Simulation summary

ZrTaN₃ (zirconium tantalum nitride) (Pnma), (110) face by DFT-r2SCAN → ionization potential (IP) 6.01 eV
Sr₃LaMo₃O₁₂ (strontium lanthanum molybdenum oxide) (P1̄), (001) face by r2SCAN+U → ionization potential (IP) 3.65 eV
NaBa₄YIr₂O₁₂ (R3̄m), (0001) face by DFT-r2SCAN → ionization potential (IP) 3.17 eV
alpha-alumina (R3̄c), (011̄2) face by DFT-r2SCAN → ionization potential (IP) 6.55 eV
CsK₂LiGe₃Si (Pnma), (001) face by DFT-r2SCAN → ionization potential (IP) 2.36 eV
rubidium metaphosphate (Immm), (110) face by DFT-r2SCAN → ionization potential (IP) 6.79 eV
boron oxide (Pbcn), (110) face by DFT-r2SCAN → ionization potential (IP) 8.23 eV
Mg₂(CH₂O₂N)(BO₃) (Ama2), (110) face by r2SCAN+rVV10 → ionization potential (IP) 6.09 eV
SbO(AsO4) (C2/c), (110) surface by DFT-r2SCAN → ionization potential (IP) 9.14 eV
BaHg₂(AsO₄)₂ (P2₁/c), (010) face by DFT-r2SCAN → ionization potential (IP) 6.59 eV
Mn2(CN2)S2 (C2/m), (001) surface by r2SCAN+rVV10 → ionization potential (IP) 6.29 eV
SiB₅C (Cm), (010) face by DFT-r2SCAN → ionization potential (IP) 5.54 eV
R-Nb2O5 (C2/m), (311) surface by DFT-r2SCAN → ionization potential (IP) 8.87 eV; vs expt.: Nb2O5 (phase not stated): ionisation energy 7.79 eV
AgScS₂ (silver scandium sulfide) (C2), (101̄) face by DFT-r2SCAN → ionization potential (IP) 5.54 eV
SrAg₂S₂ (strontium silver sulfide) (I4₁/amd), (100) face by DFT-r2SCAN → ionization potential (IP) 5.05 eV
CsZr3F13 (P-3m1), (0001) surface by DFT-r2SCAN → ionization potential (IP) 8.60 eV